O-site N dopant in amorphous InGaZnO (In/Ga/Zn = 2/1/1), O site, first coordination shell in the undefected structure: 3 In at 2.02, 2.06, 2.12 Å by r2SCAN meta-GGA (remark: a learned potential made the glass; not checked against measurements, and a related check on crystals missed; one site in one model) -> energy change on filling the oxygen vacancy from ½N₂ (charge 0 before and -1 after, Fermi level at the conduction band edge, negative if favourable) 1.75 eV, energy change on filling the oxygen vacancy from ½N₂ (charge +2 before and -1 after, Fermi level at the conduction band edge, negative if favourable) 1.57 eV
β-Si3N4(0001) with 6.0 NH2 and 6.0 NH per nm², Zn atom (bonded to 2 C, and to N of the surface) of intact adsorbed ZnEt2, coverage 0.67 per nm² by r2SCAN+rVV10 -> shortest Zn–C bond length 1.97 Å, longest Zn-C bond distance 1.98 Å, bond length between adsorbate Zn and surface N 2.21 Å, height z (z = 0 at the top heavy atom of the adsorbate-free surface) 2.0 Å
amorphous In-Ga-Zn oxide (In:Ga:Zn = 2:1:2), O atom (neighbours Ga at 1.88 Å (which has 4 O), Zn at 2.07 Å (4 O), In at 2.25 Å (6 O), In at 2.37 Å (5 O); 2.31 Å from the defect) at an O vacancy (charge +2; the missing O was bonded to 2 In and 1 Zn; nearest metals In at 2.1 Å, In at 2.4 Å, Zn at 2.7 Å, Ga at 3.1 Å and Zn at 3.4 Å), 1 eV broadening, energy scale calibrated to ZnO's measured peak by LAK with a full core hole on r2SCAN geometries (remark: not checked against measurements; a learned potential made the glass) -> X-ray absorption cross-section σ at O K-edge peak 1 of 4 1.07 Mb, σ_peak (O K-edge, 2nd of 4 peaks) 1.00 Mb, oxygen K-edge X-ray absorption cross section at peak 3 of 4 0.41 Mb, O K-edge XAS intensity at the top of peak 4 of 4 (as a cross section) 0.30 Mb
zincite (ZnO), missing oxygen atom paired with a missing zinc atom (v_O–v_Zn), charge +1, spin 1/2, about C1 symmetry, nucleus: O with 3 Zn at 1.88 to 1.90 Å, 3.48 Å from the atom with the most spin by DD-PBE0 on HSE06 geometries -> isotropic hyperfine interaction with the oxygen-17 nucleus -3.18 MHz, anisotropic part b of the ¹⁷O hyperfine interaction (A∥ = a_iso + 2b) -3.62 MHz, ¹⁷O nuclear quadrupole coupling e²Qq/h 3.47 MHz, Voronoi spin population of the atom 0.020 electrons
clean TiN(100), C atom (in C8H10O2Ru; bonded to O and Ru; C-O 1.19 Å, C-Ru 1.80 Å) of the adsorbed product of the step Ru(dmbd)(CO)3 → Ru(dmbd)(CO)2* + CO* (dmbd = 2,3-dimethylbutadiene), 0.86 nm⁻² coverage by PBEsol ΔSCF on r2SCAN+rVV10 geometries (remark: its lab check passed, but had no case like this; the product may have lower forms) -> EB(C 1s) (EF = 0, calibrated to one experimental line) 286.34 eV
amorphous multicomponent oxide with In, Ga and Zn cations in a mole ratio of 3:1:2, O atom (bonded to 3 In and 1 Zn at 2.10 to 2.21 Å), pristine, quenched model 6 by HSE06 on r2SCAN geometries (remark: such values missed their lab check; a learned potential made the glass) -> ¹⁷O quadrupolar coupling constant C_Q -2.30 MHz
Sc-substituted m-phase HfO₂ (P21/c) with a Sc cation fraction of 6.25% and a compensating O-vacancy fraction of 1.56%, epitaxially strained to the (001) plane of the polar phase at +2% biaxial strain, in its own lowest-energy orientation, single Hf₃₀Sc₂O₆₃ SQS by HSE06 on r2SCAN+rVV10 geometries (remark: not checked against measurements) -> computed energy band gap (counting any defect levels) 5.19 eV
gaseous HfF4(OH2)⁺, doublet, in loosely held pieces, cation of: aquatetrafluorohafnium by ωB97X-D3(BJ) (remark: DFT may falsely share the charge between the ion's pieces) -> Hf partial atomic charge (Hirshfeld) 1.19 e, lowest Hirshfeld partial charge on any F atom -0.22 e, most positive Hirshfeld charge on a single F atom -0.14 e, Hirshfeld spin population on the Hf atom 0.00, Hirshfeld spin density on each fluorine atom 0.00
aqueous reaction Si(NH₂)₃-NHSiH₃ + HF + H₃O⁺ (Si–N cleavage, silicon nitride cluster model), associative reaction path, 1 M etchant as a preformed complex, 3 added explicit waters by LC-ωPBE-D3(BJ)/SMD//B3LYP-D4 (remark: this method missed its lab check; in ωB97M-V/SMD it lies below a neighboring minimum, so is no barrier from that side) -> Gibbs free energy of the fourth transition state (H transfer) relative to the separated reactants at 25 °C -123.8 kJ mol⁻¹
solution-phase reaction H₃PO₄ + Ga(OH)₂(PH₂)(H₂O) → P(O)(OH)₂(OGa(OH)₂(H₂O)) + PH₃ (solvent: water), purely implicit solvation in pure water, undissociated molecules at 1 M by PBE0-D3(BJ)/SMD//B3LYP-D4 (remark: checked against only a few measurements) -> free energy of reaction ΔGr (T = 25 °C) -47.9 kJ mol⁻¹
reaction MoH(Cp)* → MoH* + (Cp)* on Mo(110) by optB88-vdW//rev-vdW-DF2 (remark: the same calculation in rev-vdW-DF2 missed its lab check) -> activation energy from the adsorbed reactant 0.37 eV
Si(100)-(2×1), with one Cl on each dimer atom, N atom (in C8H24N4Zr; bonded to 2 C and Zr; one of 3 alike) of reacted Zr(NMe2)4 (split into C6H18ClN3Zr (with Cl from the slab, with no bond to the surface) and C2H6N (on Si)), coverage 0.85 per nm² by PBEsol ΔSCF on r2SCAN+rVV10 geometries (remark: its lab check passed, but had no case like this; other products may be lower) -> binding energy Eb of the nitrogen 1s level with respect to the vacuum level of the surface without adsorbates (calibrated to one measured line) 403.13 eV
bulk crystalline NiCl₂ [R-3m], etch reaction NiCl2(s) + CO(g) → NiCl2(CO)(g) by rev-vdW-DF2//r2SCAN+rVV10 (remark: only r2SCAN+rVV10 has a lab check's verdict; another spin state is close in energy) -> ΔE_overall per atom removed 1.18 eV
first transition state in the aqueous cleavage of the Ge-H bond of Ge(OH)3-H by HF2⁻, 3 further explicit waters, etchant at 1 mol/L, associative path; at this point: Ge-F forms by ωB97M-V/SMD//B3LYP-D4 -> Wiberg bond order between the central Ge and the leaving H 0.88, IAO net charge q(Ge) of the central atom 1.48 e, IAO charge on the leaving H -0.10 e, Wiberg bond order (WBO) of the forming germanium–fluorine bond 0.10
Pt₃Bi₂Se₂ [I2₁3, No. 199], relaxed using the r2SCAN functional by GGA-PBEsol -> mean Fermi velocity vF 6.30 ×10⁵ m/s
(201) PtSi surface [Pnma, No. 62], outer planes as cut: Pt/Si/Pt/Pt at depths of 0.0/0.2/0.3/1.3 Å, axes: 5.7 × 3.6 × 6.0 Å by r2SCAN+rVV10//rev-vdW-DF2 (remark: not checked against measurements) -> workfunction 5.22 eV [expt.: PtSi (Pnma): work function 5.4 eV (approximate mid-value of reported values)]